First-principles data

formula; space group; system; method; remark; result
monoclinic O2Zr; P21/c; N_O, in its lowest form at each charge; DD-r2SCAN; not checked against measurements; "defect relaxation volume in charge state -1 at EF = E_VBM 3.5 Å³; relaxation volume ΔV_rel of the -1 charge state, Fermi energy at the conduction band edge 3.2 Å³; biaxial strain coefficient of the formation energy ((001) plane, tensile strain positive) in charge state -1, Fermi energy at the valence-band maximum -65 meV/%; dE^f/dε under [100] uniaxial tension, charge state -1, EF = EV -61 meV/%"
hexagonal La2O3; P-3m1; Fe_La, in its lowest form at each charge; DD-r2SCAN; not checked against measurements; relaxation volume in charge state 0 -3.3 Å³
fluorite-type NiSi2; -; P_Si–v_Si center, in the lowest form on its migration path; RPBE; not checked against measurements; V_rel -8.9 Å³
W; Im-3m; Ga on W's site; PBEsol; this method missed its lab check; "V_rel -1.3 Å³; strain derivative of the formation energy under tensile biaxial strain in the (110) plane 30 meV/%; dE_f/dε (uniaxial stress ∥ [100], tensile ε > 0) 12 meV/%"
Si2Zr; Cmcm; Si_i, in an open site, not as a dumbbell, lowest such form found; r2SCAN; -; "ΔV_rel, 96-site supercell 14.8 Å³; Bader charge of the Si interstitial -0.28 e"
rutile GeO2; -; C_i, in the lowest form on its migration path; PBEsol; not checked against measurements; "defect relaxation volume in charge state +4 at EF = E_VBM 16.4 Å³; relaxation volume ΔV_rel of the +4 charge state, Fermi energy at the conduction band edge 49.3 Å³"
cubic In2O3; -; O_i, in its lowest form at each charge; r2SCAN; not checked against measurements; "relaxation volume in charge state 0 8.0 Å³; lowest (most negative or least positive) strain derivative of the formation energy among defect orientations, (001) biaxial tension, q = 0 -107 meV/%; maximum dE_f/dε over defect orientations for biaxial tensile strain in the (001) plane, charge state 0 -55 meV/%; dE_f/dε for uniaxial stress ∥ [110] (ε > 0 in tension, q = 0, min. over orientations) -66 meV/%; highest slope of formation energy vs. tensile strain among defect orientations, uniaxial stress along [110], charge 0 -6 meV/%"
HfZrO4; Pc; Al on Hf's site, an ordered alloy, in its lowest form at each charge; DD-r2SCAN; not checked against measurements; "defect relaxation volume in charge state -1 at EF = E_VBM -2.4 Å³; relaxation volume ΔV_rel of the -1 charge state, Fermi energy at the conduction band edge -4.5 Å³; biaxial strain coefficient of the formation energy ((001) plane, tensile strain positive) in charge state -1, Fermi energy at the valence-band maximum 52 meV/%; dE^f/dε under [100] uniaxial tension, charge state -1, EF = EV 4 meV/%"
hexagonal GaN; -; As_N–B_Ga center, in its lowest form at each charge; HSE06; not checked against measurements; "defect relaxation volume in charge state +2 at EF = E_VBM 8.2 Å³; relaxation volume ΔV_rel of the +2 charge state, Fermi energy at the conduction band edge 20.4 Å³; biaxial strain coefficient of the formation energy ((001) plane, tensile strain positive) in charge state +2, Fermi energy at the valence-band maximum -166 meV/%; dE_f/dε for uniaxial stress ∥ [100] (ε > 0 in tension, q = +2, EF = E_VBM, min. over orientations) -144 meV/%; maximum strain derivative of the defect formation energy over orientations, uniaxial tension along [100], charge state +2, Fermi level at the VBM 15 meV/%"
Al; Fm-3m; La_Al at the (111) CTB; r2SCAN (VASP); -; relaxation volume at a bulk-like site far from the fault plane 27.1 Å³
Rh; Fm-3m; Ru_Rh–v_Rh center, in the lowest form on its migration path; PBEsol; "a rival form or path lies close; this method missed its lab check"; V_rel -5.0 Å³
4H-CSi; -; As_Si–F_i center, in its lowest form at each charge; HSE06; "the pair may not be bound; not checked against measurements"; "defect relaxation volume in charge state +2 at EF = E_VBM 12.0 Å³; relaxation volume ΔV_rel of the +2 charge state, Fermi energy at the conduction band edge 12.7 Å³; biaxial strain coefficient of the formation energy ((001) plane, tensile strain positive) in charge state +2, Fermi energy at the valence-band maximum -182 meV/%; dE_f/dε for uniaxial stress ∥ [100] (ε > 0 in tension, q = +2, EF = E_VBM, min. over orientations) -73 meV/%; maximum strain derivative of the defect formation energy over orientations, uniaxial tension along [100], charge state +2, Fermi level at the VBM -70 meV/%"
zircon-type O4SiZr; -; Y_Zr, in its lowest form at each charge; HSE06; not checked against measurements; "defect relaxation volume in charge state -1 at EF = E_VBM 8.6 Å³; relaxation volume ΔV_rel of the -1 charge state, Fermi energy at the conduction band edge 4.2 Å³; biaxial strain coefficient of the formation energy ((001) plane, tensile strain positive) in charge state -1, Fermi energy at the valence-band maximum -154 meV/%; dE^f/dε under [100] uniaxial tension, charge state -1, EF = EV -74 meV/%"
rock salt MgO; -; F_O, in its lowest form at each charge; DD-r2SCAN; not checked against measurements; "defect relaxation volume in charge state +1 at EF = E_VBM 1.7 Å³; relaxation volume ΔV_rel of the +1 charge state, Fermi energy at the conduction band edge 12.1 Å³; biaxial strain coefficient of the formation energy ((001) plane, tensile strain positive) in charge state +1, Fermi energy at the valence-band maximum -27 meV/%; dE^f/dε under [110] uniaxial tension, charge state +1, EF = EV -13 meV/%"
Ta; Im-3m; Ge_Ta; RPBE; the same calculation in PBEsol missed its lab check; "V_rel -2.8 Å³; strain derivative of the formation energy under tensile biaxial strain in the (110) plane 32 meV/%; dE_f/dε (uniaxial stress ∥ [100], tensile ε > 0) 8 meV/%"
Al3Sc; Pm-3m; Ag_Al; r2SCAN; -; "ΔV_rel, 216-site supercell 2.3 Å³; shortest defect–Al distance 2.87 Å; Bader charge of the Ag defect atom -1.28 e"